* aminated monoclinic HfO₂(001) (bridging NH₂: 3.8 nm⁻², bridging OH: 3.8 nm⁻²), C atom (in C4F5; bonded to 2 F and C; C-F 1.32 to 1.33 Å, C-C 1.34 Å) of reacted hexafluorobutadiene (split into C4F5 (on O) and F (on Hf)), θ = 0.95 nm⁻²: r²SCAN ΔSCF on r²SCAN+rVV10 geometries (remark: its lab check passed, but had no case like this; the surface is metastable, as it has a lower form; other products may be lower) C 1s core-level binding energy (CLBE, from the surface's pre-adsorption vacuum level, aligned to one measured peak) 293.19 eV
* hydroxylated α-cristobalite SiO₂(101) (single silanols, 4.9 OH/nm²), C atom (in C4H13MoN2O; bonded to 3 H and N; one of 4 alike) of the adsorbed product of the step O-Mo(NMe2)3* + H2O → O-Mo(NMe2)2(OH)* + HNMe2 (earlier: Mo(NMe2)4 binds at O-H and loses NMe2 as HNMe2), θ = 0.61 nm⁻²: r²SCAN ΔSCF on r²SCAN+rVV10 geometries (remark: its lab check passed, but had no case like this; not fully relaxed in its magnetic state; the product may have lower forms) C 1s core-level binding energy (CLBE, from the surface's pre-adsorption vacuum level, aligned to one measured peak) 291.00 eV